Calculated properties

Al-on-Si substitution near the SiO2/polar Al0.25Ga0.75N interfaces, 1.7 Å on the a-SiO2 side of interface 1, Al0.25Ga0.75N(0001) metal face, site bonded to 4 O atoms
functional: HSE06
remark: one site in one model; this method missed its lab check
isotropic 17O hyperfine splitting constant of the atom bearing the most spin density, in the 0 charge state: -41.6 MHz

interstitial O near the interface of amorphous Al2O3 on amorphous SiO2, 0.7 Å into the amorphous SiO2 from interface 2, bonded to 1 Al + 1 Si at charge +1, bonded to 1 Al + 1 Si at charge -2
functional: HSE06
remark: one site in one model; the defect moves or rebonds away from this site; its depth differs with its charge; this method missed its lab check
isotropic 17O hyperfine splitting constant of the atom bearing the most spin density, in the -1 charge state: -82.0 MHz

interstitial O near the monoclinic HfO2(001)/amorphous SiO2 interface, 2.2 Å into the monoclinic HfO2 from interface 1, bonded to 2 Hf + 1 O at charge +2, bonded to 2 Hf + 1 Si at charge -2
functional: HSE06
remark: one site in one model; the defect moves or rebonds away from this site; its depth differs with its charge; this method missed its lab check
isotropic 17O hyperfine splitting constant of the atom bearing the most spin density, in the -1 charge state: -59.7 MHz

interstitial F near the a-HfO2/a-InGaZn4O7 interface, within amorphous InGaZn4O7, 0.4 Å off interface 2, attached to 2 Hf in charge state q = +1, to 1 Hf in charge state q = -1
functional: HSE06
remark: one site in one model; the defect moves or rebonds away from this site; this method missed its lab check
isotropic 17O hyperfine splitting constant of the atom bearing the most spin density, in the 0 charge state: -40.7 MHz

interstitial C near the interface of SiO2 on the polar faces of 4H-SiC (model 3), 4.8 Å into the amorphous SiO2 from interface 1, the Si face, (0001), of 4H-SiC against SiO2, bonded to 1 O + 1 Si at charge +2, bonded to 1 O + 2 Si at charge -2
functional: HSE06
remark: one site in one model; its depth differs with its charge; this method missed its lab check
isotropic 17O hyperfine splitting constant of the atom bearing the most spin density, in the +1 charge state: -30.2 MHz

interstitial O near the orthorhombic Hf0.5Zr0.5O2(100)/amorphous Al2O3 interface, 0.6 Å into the orthorhombic Hf0.5Zr0.5O2 from interface 1, bonded to 1 Al + 1 Hf + 1 O + 1 Zr at charge +2, bonded to 1 Al + 1 Hf + 1 Zr at charge -2
functional: HSE06
remark: one site in one model; this method missed its lab check
isotropic 17O hyperfine splitting constant of the atom bearing the most spin density, in the +1 charge state: -53.3 MHz

interstitial O near the a-SiO2/a-InGaZnO4 interface, distance to interface 1 = 3.7 Å, in a-InGaZnO4, CN(O) = 1 at q = +2, CN(Ga) = 2 and CN(In) = 1 at q = -2
functional: HSE06
remark: one site in one model; its depth differs with its charge; this method missed its lab check
isotropic 17O hyperfine splitting constant of the atom bearing the most spin density, in the +1 charge state: -53.5 MHz